Simulation summary

r2SCAN gives a crystal of WSe₂ grown at anion share 0.3 and a temperature of 650 °C, with niobium doping of 10^20.7 per cm³ a log₁₀(p/cm⁻³) of 20.70, an acceptor energy level of 0.0823 eV and a dopant supersaturation of -0.0148 eV.

r2SCAN+rVV10 gives Cs2NaHoCl6 [Fm-3m] a self-trapped hole (STH) level above E_v of 2.89 eV and a stabilisation energy of the self-trapped hole relative to the delocalised hole of 0.95 eV.

DFT-r2SCAN gives Sc3MoIr2Si3 [Amm2] a density of 8.10 g/cm^3, a ΔE vs. competing phases of 81 meV per atom, a cohesion energy of 6.06 eV per atom and a density of states at the Fermi level of 0.47 per eV per atom.

DFT-PBE gives HfAu(001) surface [P4/nmm, tetragonal] a work function of 4.66 eV.

r2SCAN+rVV10 gives Li₂Cd₃Cl₈ [R3̄m, rhombohedral] a volume of 23.5 A^3/atom.

r2SCAN+rVV10 predicts that Te3I [R-3m] has a total magnetic moment per atom of 0.00 μ_B/atom.

DFT-r2SCAN gives MgZr₄C₃N₂ [P3m1, trigonal] a density of 5.79 g/cm^3, a ΔE vs. competing phases of 84 meV per atom, a cohesion energy of 6.86 eV per atom and a density of states at the Fermi level of 0.10 per eV per atom.

DFT-PBE predicts that the (010) surface of Th3Ga4 [Immm] has a surface energy σ of 0.98 J/m^2.

LDA predicts that TiN on GaN with an interlayer of 13 aluminum nitride planes followed by one gallium nitride plane (strain −2.2%, indium in plane no. 2 of the channel) (remark: planes in order from the GaN) has a sheet electron density of 30.8 10¹²/cm², a barrier height (mean) of 2.11 eV, a minimum rumpling of a nitride plane of 0.58 Å, a depth of the 2DEG in the channel of 3.44 Å and a subband spacing of 1.10 eV.

r2SCAN+rVV10 gives BiTe₃ [C2, monoclinic] a heat of formation of -0.13 eV per atom.

DFT-HSE06 predicts that PbCdTeO₆ [P3̄1c, trigonal] has a computed E_g^dir of 0.69 eV.

PET-MAD, by classical dynamics at 300 K predicts that YAcS₂ [R3̄m, rhombohedral] (temperature: 1200) has a linear thermal expansion coefficient at room temperature from molecular dynamics with a universal interatomic potential of 11.4 10⁻⁶/K.

DFT-r2SCAN predicts that Ca₃Cu₂Si₂ [R3̄m, rhombohedral] has a density of 2.96 g/cm^3, a ΔE vs. competing phases of 6 meV per atom, a cohesion energy of 3.76 eV per atom and a density of states at the Fermi level of 0.53 per eV per atom.

DFT-HSE06 gives phenacite-type LiZnVO₄ a computed E_g^dir of 5.12 eV.

r2SCAN+rVV10 gives Na₂SnTeO₆ [R3, rhombohedral] a total magnetic moment per atom of 0.00 μ_B/atom.

DFT-r2SCAN gives Ta2Ir3B5 [Imm2] a total magnetic moment per atom of 0.00 μ_B/atom.